{"compound": "tetragonal ordered Ta0.5Nb0.5Ru2Co", "space_group": "P4/mmm", "system": "neutral vacancy on the ruthenium sublattice, 32-atom cell", "method": "r²SCAN", "average displacement of first-nearest-neighbor atoms away from the defect site [Å]": -0.011, "largest host-atom relaxation distance [Å]": 0.072}
{"compound": "tetragonal Co2RhHf3", "space_group": "P4/mmm", "system": "neutral cobalt antisite on the hafnium site (8-fold site), 24-atom cell", "method": "r²SCAN", "average displacement of first-nearest-neighbor atoms away from the defect site [Å]": 0.015, "largest host-atom relaxation distance [Å]": 0.161}
{"compound": "orthorhombic Pd3Ba2As3", "space_group": "Immm", "system": "neutral vacancy on the barium sublattice (next to 6 As and 8 Pd), 32-atom cell", "method": "r²SCAN", "average displacement of first-nearest-neighbor atoms away from the defect site [Å]": -0.045, "largest host-atom relaxation distance [Å]": 0.110}
{"compound": "V4Mo3Fe", "space_group": "P4/mmm", "system": "neutral Fe-on-Mo antisite (8-fold site), 32-atom cell", "method": "PBEsol", "average displacement of first-nearest-neighbor atoms away from the defect site [Å]": -0.031, "largest host-atom relaxation distance [Å]": 0.041}
{"compound": "SrPt3Ga2", "space_group": "P6/mmm", "system": "neutral Sr vacancy, 36-atom cell", "method": "r²SCAN", "average displacement of first-nearest-neighbor atoms away from the defect site [Å]": -0.014, "largest host-atom relaxation distance [Å]": 0.320}
{"compound": "tetragonal Al4Ga3Ba2Ge", "space_group": "P-4m2", "system": "neutral vacancy on the gallium sublattice (4-fold site), 40-atom cell", "method": "r²SCAN", "average displacement of first-nearest-neighbor atoms away from the defect site [Å]": 0.021, "largest host-atom relaxation distance [Å]": 0.073}
{"compound": "monoclinic In4CuCa", "space_group": "P21/m", "system": "neutral indium antisite on the copper site, 24-atom cell", "method": "PBEsol", "average displacement of first-nearest-neighbor atoms away from the defect site [Å]": 0.209, "largest host-atom relaxation distance [Å]": 0.250}
{"compound": "monoclinic FrAsH", "space_group": "C2/m", "system": "neutral vacancy on the francium sublattice, 36-atom cell", "method": "r²SCAN", "average displacement of first-nearest-neighbor atoms away from the defect site [Å]": -0.118, "largest host-atom relaxation distance [Å]": 0.603}
{"compound": "tetragonal CoIrFe4Si2", "space_group": "P-4m2", "system": "neutral vacancy on the iridium sublattice, 32-atom cell", "method": "r²SCAN", "remark": "doubtful: the result may have an error that comes from the set-up or the analysis", "average displacement of first-nearest-neighbor atoms away from the defect site [Å]": -0.081}
{"compound": "monoclinic V5Se8", "space_group": "C2/m", "system": "neutral selenium antisite on the vanadium site (site 2 of 3), 26-atom cell", "method": "PBEsol", "remark": "doubtful", "average displacement of first-nearest-neighbor atoms away from the defect site [Å]": 0.173, "largest host-atom relaxation distance [Å]": 0.409}
{"compound": "tetragonal AlCoV2", "space_group": "I4/mmm", "system": "neutral vacancy on the vanadium sublattice (next to 5 Al, 4 Co and 5 V), 32-atom cell", "method": "PBEsol", "average displacement of first-nearest-neighbor atoms away from the defect site [Å]": -0.012, "largest host-atom relaxation distance [Å]": 0.180}
{"compound": "tetragonal NiMoTiHf", "space_group": "P4mm", "system": "neutral vacancy on the hafnium sublattice, 32-atom cell", "method": "r²SCAN", "average displacement of first-nearest-neighbor atoms away from the defect site [Å]": -0.010, "largest host-atom relaxation distance [Å]": 0.145}
{"compound": "monoclinic ordered Ge0.5Si3Sn0.5C3", "space_group": "Cm", "system": "neutral vacancy on the silicon sublattice (site 4 of 6), 42-atom cell", "method": "r²SCAN", "average displacement of first-nearest-neighbor atoms away from the defect site [Å]": 0.299, "largest host-atom relaxation distance [Å]": 0.349}
{"compound": "tetragonal NiCoY2B2N2", "space_group": "P-4m2", "system": "neutral vacancy on the nickel sublattice, 32-atom cell", "method": "PBEsol", "average displacement of first-nearest-neighbor atoms away from the defect site [Å]": 0.072, "largest host-atom relaxation distance [Å]": 0.079}
{"compound": "cubic InNiZrLi", "space_group": "F-43m", "system": "neutral vacancy on the nickel sublattice, 32-atom cell", "method": "r²SCAN", "average displacement of first-nearest-neighbor atoms away from the defect site [Å]": -0.037, "largest host-atom relaxation distance [Å]": 0.050}
{"compound": "Y3ScIn4", "space_group": "P4/mmm", "system": "neutral In-on-Y antisite (8-fold site), 32-atom cell", "method": "r²SCAN", "average displacement of first-nearest-neighbor atoms away from the defect site [Å]": 0.002, "largest host-atom relaxation distance [Å]": 0.142}